DFT results

La3Ru2 in R-3c was studied in optB88-vdW, where its DOS within ~0.4 eV of E_F equals 0.673 states/eV per atom. A slab cut parallel to the (100) plane of lithium copper oxide Li5CuO4 (approximately 10 Å thick, indexed in the ordered unit cell, with Na on the outermost Li sites) was studied in GGA-PBEsol, where its VBM depth below vacuum equals 2.2 eV. the W-Mo-Ru compound W3MoRu12 in No. 25 was studied in HSE, where its DOS within ~0.4 eV of E_F equals 0.835 states/eV per atom. Sb substituting for Se in HfSn2Se6 in R-3 (1 in 24) was studied in optB88-vdW (remark: doubtful: it includes the strain energy of another functional's geometry), where its energy of substitution equals 0.3 eV.